First-principles data

Q: What does PBEsol+DMFT give for ordered Ta₀.₅Nb₀.₅W (No. 99)?
A: The largest persistent d-electron local moment in the paramagnet is 0.041 μB, the maximum instantaneous local moment of a d shell is 1.716 μB and the quasiparticle mass enhancement is 1.026.

Task: estimate the HSE06 hybrid DFT result for gallium replacing manganese (Ga_Mn) in MnK₆Te₄ (No. 186) (substituted fraction x = 1/4).
Answer: calculated widest gap in the density of states around E_F 1.323 eV, M_tot per cell 16 μB and largest single-site spin moment (m_max) 4.613 μB

Q: What does r2SCAN+SOC give for the (110) face of InAgPtSc (No. 216) (d_slab = 11.6 Å)?
A: The E_vac − E_F is 4.17 eV.

Q: What does BEEF-vdW give for Bi₃Pt₄SbSe₄ (No. 8)?
A: The formation energy per atom is -0.32 eV atom⁻¹.

Q: What does DFT-LDA give for the (101̄0) face of AgPt (No. 164) (d_slab = 9.6 Å) (remark: doubtful: the cells may differ in a second way, such as a distortion that only some of them made, so their differences needn't come from the stated change)?
A: The DOS near E_F (about ±0.2 eV) is 0.762 states/eV per atom.

Q: What does DFT (PBEsol) give for Rb2AgCl7 (C2/m)?
A: The formation energy per atom is -1.01 eV atom⁻¹.

Task: estimate the HSE06 hybrid DFT result for zirconium replacing lanthanum (Zr_La) in Ru₂La₃ (No. 167) (substituted fraction x = 1/18).
Answer: DOS near E_F (about ±0.4 eV) 0.416 states/eV per atom

Task: estimate the MACE-MPA-0 (machine-learned potential) result for Al₄NiSc (No. 11).
Answer: arithmetic mean of the Voigt and Reuss shear moduli 52.79 GPa, E_Hill 134.5 GPa, Poisson's ratio (Voigt–Reuss–Hill average) 0.274, longitudinal sound velocity v_l (polycrystalline) 6.859 km s⁻¹, isotropic aggregate V_S 3.829 km s⁻¹ and Debye temperature Θ_D from the average sound velocity 500.9 K

Q: What does HSE06 hybrid DFT give for rhenium replacing aluminum (Re_Al) in Cr3Si-type AlNb₃ (substituted fraction x = 1/8)?
A: The ΔE_sub is -0.52 eV.

Task: estimate the r2SCAN meta-GGA result for a neutral silicon-on-silver antisite (Si_Ag) (site 4 of 4) in Al₈Ag₄CaSi (No. 99) (supercell size: 28 atoms).
Answer: average nearest-neighbor outward relaxation at the defect site -0.033 angstrom and largest atomic shift in the host crystal 0.073 angstrom

Q: What does r2SCAN meta-GGA give for a neutral Mo-on-Al antisite (14-fold site) in V2Mo2Al3 (R-3m) (28-atom cell, from the pure elements)?
A: The E_form is 0.59 eV.

Task: estimate the HSE06 hybrid DFT result for phosphorus replacing oxygen (P_O) (site 6 of 6) in NbLaCa₂O₆ (No. 7) (substituted fraction x = 1/24).
Answer: ΔE_sub 6.71 eV

Q: What does r2SCAN meta-GGA give for the neutral oxygen vacancy (V_O) (next to 4 Ni and 2 Zn) in ZnNi₄O₅ (No. 12) (30-atom supercell, referenced to the pure elements) (remark: not the ground state)?
A: The E_form is 4.33 eV.

Q: What does DFT (PBEsol) give for Ni₅Ti₃ (No. 38)?
A: The mean interatomic distance between nickel and its 12 nearest neighbouring atoms is 2.580 angstrom.

Q: What does HSE06 hybrid DFT give for an isolated sheet of PtCoSe₄ (No. 10) (1-layer slab)?
A: The calculated bandgap is 0.00 eV.

Q: What does r2SCAN meta-GGA give for Ni₂Co₃Rh (No. 156)?
A: The min. optical phonon freq. at Γ (imag. as negative) is 51.43 cm⁻¹.

Q: What does BLYP give for the (001) face of Ni₄Mg₂C (No. 141) (d_slab = 11.2 Å)?
A: The DOS near E_F (about ±0.2 eV) is 0.723 states/eV per atom.

Q: What does HSE06 hybrid DFT give for the (010) face of NiPt₃Co₄ (No. 71) (d_slab = 3.7 Å)?
A: The magnetization M is 1.37 μB per atom.

Q: What does r2SCAN+SOC give for ordered Hf₀.₅Ti₀.₅PdGe₂ (No. 99)?
A: The cell volume per atom is 16.4 A^3/atom.

Q: What does r2SCAN+rVV10 give for a neutral oxygen self-interstitial (Oᵢ) in ZnCoSr₂O₂Se₂ (No. 8) (32-atom supercell, referenced to the pure elements) (remark: doubtful: it includes the strain energy of another functional's geometry)?
A: The E_form is -0.69 eV.

Q: What does r2SCAN+SOC give for Cu₃AgRu₂ (No. 38)?
A: The formation energy per atom is 0.46 eV atom⁻¹.

Task: estimate the HISS result for the (100) face of ReCs₂FBr₅ (No. 107) (d_slab = 3.7 Å) (remark: not the ground state).
Answer: CBM depth below vacuum 3.24 eV

Q: What does SOGGA give for the (001) face of Zn₂AgPd₆ (No. 69) (d_slab = 12.0 Å)?
A: The DOS near E_F (about ±0.2 eV) is 0.664 states/eV per atom.

Task: estimate the MACE-MPA-0+D3(BJ) (machine-learned potential) result for GaIn₆P₃As₄ (No. 160).
Answer: elastic modulus C44 20.56 GPa, Poisson's ratio (Voigt–Reuss–Hill average) 0.334 and empirically predicted hardness H_V 3.618 GPa

Task: estimate the HISS result for the (101) face of Al₄RhY₂Ge₂ (No. 139) (d_slab = 8.1 Å) (remark: doubtful: it includes the strain energy of another functional's geometry).
Answer: surface energy γ 1.52 J m⁻²

Q: What does r2SCAN meta-GGA give for titanium replacing copper (Ti_Cu) in chalcopyrite AlCuS₂ (No. 122) (substituted fraction x = 1/8)?
A: The M_tot per cell is 2.926 μB and the largest single-site spin moment (m_max) is 1.667 μB.

Task: estimate the DFT (PBEsol) result for silicon replacing gallium (Si_Ga) (next to 2 As and 2 Sb) in ordered GaAs₀.₂₅Sb₀.₇₅ (No. 115) (substituted fraction x = 1/16) (remark: doubtful).
Answer: ΔE_sub 0.97 eV

Task: estimate the SevenNet-0+D3(BJ) (machine-learned potential) result for ordered Cu₂GeSe₀.₅S₂.₅ (No. 1).
Answer: cell volume per atom 18.5 A^3/atom

Task: estimate the r2SCAN meta-GGA result for a neutral Y vacancy in YSc2N3 (P-3m1) (24-atom cell, from the pure elements).
Answer: E_form 9.18 eV

Task: estimate the r2SCAN meta-GGA result for the (100) surface of NaLiZnO2 (C2/m) (5.3 Å film).
Answer: surface energy γ 0.55 J m⁻²

Task: estimate the vdW-DF3-opt2 result for the (101̄0) face of ZnYMg (No. 189) (d_slab = 19.3 Å).
Answer: DOS near E_F (about ±0.2 eV) 0.945 states/eV per atom

Q: What does PBEsol+DMFT give for PdF₄ (No. 43)?
A: The largest persistent d-electron local moment in the paramagnet is 0.020 μB and the maximum instantaneous local moment of a d shell is 1.037 μB.